Simulation summary

Crystal, Case, Functional, Remark, Result
Mo(PF₃)₅* → Mo(PF₃)₄* + PF₃* on Si-terminated tetragonal MoSi₂(112), -, optB88-vdW//rev-vdW-DF2, the same calculation in rev-vdW-DF2 missed its lab check, activation barrier from the adsorbed reactant 1.29 eV
elementary step COOH* + * → COH* + O* on Cu(111), -, optB88-vdW//rev-vdW-DF2, "the same calculation in rev-vdW-DF2 missed its lab check; probably too high; only an estimate, as no saddle converged", activation barrier from the adsorbed reactant 2.20 eV
CH₃CHCH(a) → CH₃CCH(a) + H(a) on the Si-terminated (101̄2) face of TaSi₂, -, optB88-vdW//rev-vdW-DF2, the same calculation in rev-vdW-DF2 missed its lab check, activation barrier from the adsorbed reactant 0.72 eV
dissociation of adsorbed AlH₃(N(CH₃)₃) into adsorbed AlH₃ and adsorbed N(CH₃)₃ on W(110), -, optB88-vdW//rev-vdW-DF2, "the same calculation in rev-vdW-DF2 missed its lab check; the barrier may be too low, as DFT didn't follow the whole path; it probably has a faster way to split", activation barrier from the adsorbed reactant 1.43 eV; energy of the transition state relative to the gas-phase reactant -2.25 eV
reaction Hf(N(CH3)2)(NH3)* → Hf(N(CH3)2)* + NH3* on Hf/N-terminated HfN(100), -, r²SCAN+rVV10//rev-vdW-DF2, the same calculation in rev-vdW-DF2 missed its lab check; the program warned about an electronic state, activation barrier from the adsorbed reactant 0.95 eV
elementary step SiH₂I* + * → SiH₂* + I* on Mo(110), -, RPBE//rev-vdW-DF2, the saddle is mainly another motion than the bond's breaking, activation barrier from the adsorbed reactant 0.50 eV
the reaction acac* → CH3C(O)CHC(CH2)O* + H* on Al-terminated θ-CuAl2(001), acac: acetylacetonate, RPBE//rev-vdW-DF2, the surface itself rearranges, activation barrier from the adsorbed reactant 1.22 eV
dissociation of adsorbed SiH₂SiH₂ into 2 adsorbed SiH₂ on Si-terminated IrSi(011) (lattice parameters b < a < c), -, optB88-vdW//rev-vdW-DF2, the same calculation in rev-vdW-DF2 missed its lab check; an adsorbate has partly split; a pose with a barely broken bond is lower, activation barrier from the adsorbed reactant 0.54 eV
the reaction HCN* → CN* + H* on Ni(111), -, rev-vdW-DF2, this method missed its lab check, activation barrier from the adsorbed reactant 1.07 eV; energy of the transition state relative to the gas-phase reactant -0.63 eV
the reaction SiCl2F2* → SiClF2* + Cl* on Si-terminated NbSi2(10-12), -, optB88-vdW//rev-vdW-DF2, the same calculation in rev-vdW-DF2 missed its lab check, activation barrier from the adsorbed reactant 0.45 eV; energy of the transition state relative to the gas-phase reactant 0.03 eV
"fragmentation of surface-bound SiCl₃N(C(CH₃)(NCH₃))(CH₃) into SiCl₃ and N,N'-dimethylacetamidinate (Me-amd) adsorbates on δ-Ni₂Si(100) with nickel termination (lattice constants b < a < c)", "Me-amd: N,N'-dimethylacetamidinate", rev-vdW-DF2, "this method missed its lab check; a lower, chelated state may have been missed; DFT didn't follow the whole path; further bonds break past the saddle", activation barrier from the adsorbed reactant 0.34 eV
the reaction Rh(acac)3* → Rh(acac)2* + acac* on Rh(111) precovered with 3.8 NH per nm², "1.57 nm² cell, acac: acetylacetonate", r²SCAN+rVV10//rev-vdW-DF2, "the same calculation in rev-vdW-DF2 missed its lab check on clean surfaces' barriers; the energy of spin polarization is rev-vdW-DF2's; only an estimate, as no saddle converged; the slab's lower magnetic state isn't used", activation barrier from the adsorbed reactant 1.51 eV
Ir(acac)3* → Ir(acac)2* + acac* on O-precovered Ir(111) (5.0 O/nm²), "1.61 nm² cell, acac: acetylacetonate", RPBE//rev-vdW-DF2, "DFT didn't follow the whole path; the reactant is unbound in this method, so this means little", activation barrier from the adsorbed reactant 0.91 eV
"loss of one Cl atom from adsorbed AlClI₂ to the Al/Sc-terminated Al₃Sc(111) surface, leaving AlI₂* and Cl*", -, rev-vdW-DF2, this method missed its lab check, activation barrier from the adsorbed reactant 0.32 eV; energy of the transition state relative to the gas-phase reactant -2.01 eV
"F–H bond cleavage in adsorbed HF, leaving F* and H*, on tetragonal WSi₂(112) with Si termination", -, RPBE//rev-vdW-DF2, -, activation barrier from the adsorbed reactant 0.49 eV; energy of the transition state relative to the gas-phase reactant 0.41 eV
"loss of one H atom from adsorbed COOH to the Ni/Si-terminated NiSi(111) surface, leaving CO₂* and H*", -, rev-vdW-DF2, this method missed its lab check, activation barrier from the adsorbed reactant 0.68 eV